At the HSE06 + a hydrogenic model with r2SCAN's band mass level, copper at an interstitial site in 3C-silicon carbide [F4̄3m] (remark: a lower state may be missing; less sure for a partly filled d or f shell; this method missed its lab check) shows a transition level above valence band (+1/0) of 2.19 eV and a transition level below conduction band (+1/0) of 0.04 eV. At the G0W0@r2SCAN + r2SCAN+rVV10 relaxation energies level, Ti on Mo's site in 3R-MoS2 [R3m] (remark: less sure for a partly filled d or f shell; not converged with the cell's size; not checked against measurements) shows a transition level above valence band (-1/-2) of 0.74 eV. At the hybrid DFT (HSE06) level, a complex of a germanium vacancy defect and an antimony atom occupying a silicon lattice site in zinc blende Si₀.₅Ge₀.₅ [F4̄3m] (chemically ordered alloy, total spin moment of 0 μ_B in the -1 charge state and 1 μ_B in the -2 charge state) (remark: it has rearranged away from the named sites; the same atoms are lower as another defect) shows a transition level above valence band (-1/-2) of 0.58 eV and a transition level below conduction band (-1/-2) of 0.51 eV. According to r2SCAN with HSE06 band edges, a gold atom occupying a hafnium lattice site in ordered Hf₀.₅Zr₀.₅O₂ [Cmmm] (remark: spin-orbit coupling matters here, and is left out; less sure for a partly filled d or f shell; a charge may not be stable; the host's gap may be too narrow) has a transition level above valence band (+1/0) of 1.77 eV, a transition level below conduction band (+1/0) of 3.53 eV, a transition level above valence band (0/-1) of 1.80 eV and a transition level below conduction band (0/-1) of 3.50 eV.